DFT results

LiGa(NH<sub>2</sub>)<sub>4</sub> (P2<sub>1</sub>); r²SCAN+rVV10; percentage lattice strain Δa/a at 1% volume dilatation 0.23; axial strain ε<sub>b</sub> (%) at a volume strain of 1% 0.40; Δc/c (%) per 1% ΔV/V 0.38
Li<sub>2</sub>VO<sub>2</sub>(PO<sub>4</sub>) (Pna2<sub>1</sub>); r²SCAN; largest thickness-shear coupling k² 6.5 %; highest transverse thin-film piezoelectric coefficient e<sub>31</sub>,f 0.48 C/m2; maximum harvesting FOM (e<sub>31</sub>,f)²/(ε_0ε_r) 3.0 GPa